When the recoil ejection of HfBr from the surface of hydroxylated monoclinic HfO2(001), with 7.6 bridging OH per nm², then modified (OH replaced by Br: 0.9 per nm²) (outward momentum normal to the surface imparted to the entire HfBr moiety, attached via 6 Hf–O bonds with its Hf lying 2.44 Å beneath the topmost atom, 1.06 nm² simulation cell, 0 K) is calculated with r²SCAN molecular dynamics (remark: not checked against measurements), the estimated final outward KE of escaped HfBr(OH)3 following a recoil of 17.27 eV is 1.60 eV, the estimated final outward KE of escaped HfBr(OH)3 following a recoil of 18.52 eV is 3.83 eV and the estimated final outward KE of escaped HfBr(OH)3 following a recoil of 30.86 eV is 18.15 eV.